Calculations on the (11-20) rhombohedral InAlSb2 surface [#160] (6.7 Å film) with DFT (r2SCAN) yield an ionization potential (IP) of 5.0 eV.
Calculations on the (010) monoclinic Hg2ZnSeTe2 surface [#8] (4.4 Å film) with hybrid DFT (HSE06) yield an ionization potential (IP) of 5.7 eV.
With PET-OMat-S (machine-learned potential), we obtain for orthorhombic Pd2Cu7AlSn2 [#44] an enthalpy of formation of -0.2 eV atom⁻¹.
With hybrid DFT (HSE06), we obtain for Hf substituting for W in Nb4WC2N3 [P-6m2] (1 in 4) a substitution energy of -2.6 eV.
Calculations on monoclinic Ag2CdSiSSe3 [#8] with PET-OMat-S (machine-learned potential) yield a bulk modulus B of 49 GPa.
With DFT (r2SCAN), we obtain for tetragonal YCo2P2 [#129] a volume of 14 Å^3/atom.
With hybrid DFT (HSE06), we obtain for tetragonal BaPt4Al4 [#87] a density of states within about 0.2 eV of the Fermi energy of 0.287 states/eV per atom.
With DFT-PBEsol, we obtain for C substituting for N in Fe3PtN [R-3m] (1 in 7) a density of states within about 0.4 eV of the Fermi energy of 0.922 states/eV per atom, a spin polarisation near the Fermi level of -45.14 %, a M_tot per cell of 54.62 μB and a highest spin moment of any atom of 2.350 μB.
With hybrid DFT (HSE06), we obtain for a (010) film of Cu2SnS3 (about 11 Å thick (on the ordered crystal's own axes), with O for the outermost S) an ionization potential (IP) of 5.1 eV.
With PBEsol+D3(BJ), we obtain for the (100) surface of AuAsO4 [I-4] (12.1 Å film) (remark: doubtful: it includes the strain energy of another functional's geometry) a surface energy σ of 0.5 J/m².
Calculations on a neutral H interstitial (H_i) in rhombohedral KICl2 [#166] (28-atom cell) with TASK yield a M_tot per cell of 1 μB and a highest spin moment of any atom of 0.459 μB.
Calculations on Zr3Ni4BiAsSb2 [I222] with hybrid DFT (HSE06) yield a mean nearest-neighbour (NN) distance of arsenic for a coordination number of 8 of 2.746 angstrom.